| Compound | Space group | System | Theory | Result |
|---|---|---|---|---|
| Hf3C2N | P-3m1 | - | PBEsol | lowest zone-centre optic mode frequency (negative when imaginary) 104.4 1/cm; basal-plane resistivity due to electron-phonon scattering at 300 K 8.579 micro-ohm cm; c-axis ρ_e-ph at 300 K 13.56 micro-ohm cm; electron-phonon coupling constant λ 0.276; electron mean free path λ (300 K) 16.37 nm |
| Ca2PtSe | R-3m | - | r²SCAN | lowest zone-centre optic mode frequency (negative when imaginary) 89.61 1/cm; average lattice thermal conductivity at 300 K 2.434 W/(m·K); in-plane (⊥ c) lattice thermal conductivity at 300 K 2.340 W/(m·K); lattice thermal conductivity parallel to c (300 K) 2.621 W/(m·K); isotopically pure lattice thermal conductivity κ_pure at 300 K, averaged over x, y and z 2.456 W/(m·K) |
| HfSn2Se6 | C2/m | - | vdW-DF2 | lowest zone-centre optic mode frequency (negative when imaginary) 19.60 1/cm |
| AgPtNaGe2 | I-4m2 | - | SevenNet-0 (machine-learned potential) | lowest zone-centre optic mode frequency (negative when imaginary) -41.43 1/cm |
| Cd2KRbAs2 | P-3m1 | - | PET-OMAD-S (machine-learned potential) | lowest zone-centre optic mode frequency (negative when imaginary) 38.86 1/cm |
| KBa2BiO | P4/mmm | - | r²SCAN | lowest zone-centre optic mode frequency (negative when imaginary) 40.84 1/cm |
| CaCs2I4 | I4/mmm | - | PET-MAD-S 1.6 (machine-learned potential) | lowest zone-centre optic mode frequency (negative when imaginary) 19.19 1/cm |
| AlInCl6 | C2 | -0.5% biaxial strain in the (001) plane | HSE06+D3 | lowest zone-centre optic mode frequency (negative when imaginary) 84.26 1/cm |
| ZrMgBaSe4 | P4/nbm | +1.6% biaxial strain in the (001) plane | PBEsol | lowest zone-centre optic mode frequency (negative when imaginary) 34.23 1/cm; ⟨ε_∞⟩ 5.308; zero-frequency electronic refractive index (directional average) 2.304; double refraction (n_e − n_o) -0.080 |
| InCuTi | P63mc | on the lattice of HfCuIn | r²SCAN | lowest zone-centre optic mode frequency (negative when imaginary) 80.47 1/cm |
| GaPt2CaSi | I4mm | - | PET-OMat-S (machine-learned potential) | lowest zone-centre optic mode frequency (negative when imaginary) 76.95 1/cm |
| Na2Rh | Fm-3m | - | optB88-vdW | lowest zone-centre optic mode frequency (negative when imaginary) 176.3 1/cm |